Computed values

formula  space group  theory  theoretical smallest direct gap [eV]
O6Pb2SnTi  Amm2  PW91  1.727